Computed values

wurtzite AlN [P6_3mc], Sb at the N position (Sb_N), charge +2, spin 1, about Cs symmetry, nucleus: Al with 4 N at 1.84 to 1.95 Å and 1 Al at 2.58 Å, 4.68 Å from the atom with the most spin, mean of 2 alike by r2SCAN on HSE06 geometries (remark: the sign means little, as η is near 1) -> e²qQ/h of ²⁷Al -8.46 MHz
alpha-Al2O3 [R-3c], S at the O position (S_O), charge +1, spin 1/2, about C2 symmetry, nucleus: Al with 5 O at 1.77 to 2.06 Å and 1 S at 2.13 Å, 2.13 Å from the atom with the most spin, mean of 2 alike by DD-PBE0 on HSE06 geometries (remark: this charge is never the stable one) -> e²qQ/h of ²⁷Al -10.0 MHz, spin density integrated over the atom's Voronoi cell -0.003 electrons